When amorphous Zr21.1Ti2.6Nb2Te7.3O67 is calculated with r2SCAN+rVV10 (remark: a learned potential made the glass; this method failed its lab check; its conductivities tend to be low), the Allen-Feldman thermal conductivity (600 K) is 0.999 W/(m K).

We ran r2SCAN+rVV10 on amorphous Zr26.2W5.4O68.5 (remark: a learned potential made the glass; this method failed its lab check; its conductivities tend to be low) and found that its Allen-Feldman thermal conductivity (600 K) is 1.06 W/(m K).

When amorphous Si17.7O58.9Pb23.4 is calculated with r2SCAN+rVV10 (remark: a learned potential made the glass; this method failed its lab check; its conductivities tend to be low), the Allen-Feldman thermal conductivity (100 K) is 0.239 W/(m K), the Allen-Feldman thermal conductivity (150 K) is 0.298 W/(m K), the Allen-Feldman thermal conductivity (200 K) is 0.340 W/(m K), the Allen-Feldman thermal conductivity (250 K) is 0.369 W/(m K), the Allen-Feldman thermal conductivity (400 K) is 0.420 W/(m K) and the Allen-Feldman thermal conductivity (500 K) is 0.438 W/(m K).

We ran r2SCAN+rVV10 on amorphous germanium-tellurium-selenium (20 at.% Ge, 38 at.% Te and 42 at.% Se) (remark: a learned potential made the glass; this method failed its lab check; its conductivities tend to be low) and found that its Allen-Feldman thermal conductivity (600 K) is 0.127 W/(m K).